Calculated properties

Mn4Co3Pt (space group P4/mmm) was studied in PBEsol+DMFT, where its largest paramagnetic-state d-shell local moment at long times equals 3.530 μ_B and its max. d-shell μ_inst equals 3.694 μ_B.
hexagonal ordered Ga0.5Al0.5Se (space group No. 187) (-2% biaxial strain in the (0001) plane) was studied in PBEsol+D3(BJ), where its cell volume per atom equals 22.6 Å³/atom.
Within DFT-PBEsol, hexagonal BiKSn (space group No. 186) is found to have a lowest q = 0 optical phonon frequency ν_opt (minus sign if imaginary) of 29.73 cm⁻¹.
CsZnBi (space group P4/nmm) was studied in DFT (LDA), where its electronic DOS in a window of about ±0.2 eV centered on the Fermi energy equals 0.184 states/eV per atom, its Voigt–Reuss–Hill shear modulus equals 10.30 GPa, its modulus of elasticity (Hill average) equals 26.53 GPa, its elastic tensor component C11 equals 41.49 GPa, its elastic tensor component C12 equals 7.52 GPa and its elastic tensor component C13 equals 14.39 GPa.